lithium rhodium oxide Li3RhO4 [Cmmm], biaxially strained by +1% in the (010) plane
functional: DFT-HSE06
magnetic moment: 0.0 μB/atom

Co-Pt-Cu compound CoPt2Cu3 [Cmcm]
functional: DFT-r2SCAN
magnetic moment: 0.4 μB/atom

FeTe [P63/mmc]
functional: rev-vdW-DF2
magnetic moment: 1.1 μB/atom

Al2FeIr2PtTi2 [P-4m2]
functional: DFT-HSE06
magnetic moment: 0.1 μB/atom

GeNi2Ru2Si [P4mm]
functional: DFT-r2SCAN
magnetic moment: 0.5 μB/atom

Ti2CoSi [F-43m]
functional: TASK
magnetic moment: 0.8 μB/atom

V-Pt compound V5Pt [Cmmm], at the lattice parameters of Ta5Pt
functional: DFT-r2SCAN
remark: doubtful
magnetic moment: 0.1 μB/atom

Co-Ag compound Co7Ag [Fm-3m]
functional: LDA (VWN)
magnetic moment: 1.4 μB/atom

Fe2NiPb [F-43m]
functional: optB88-vdW
magnetic moment: 1.3 μB/atom

paramontroseite vanadium(IV) oxide [Pnma]
functional: optPBE-vdW
magnetic moment: 0.3 μB/atom

lanthanum manganese zinc nitride La6MnZnN2 [I4/mmm], biaxially strained by +1.2% in the (110) plane
functional: DFT-PBEsol
magnetic moment: 0.4 μB/atom

CaMn2NAs [Cmcm]
functional: DFT-PBEsol
magnetic moment: 0.0 μB/atom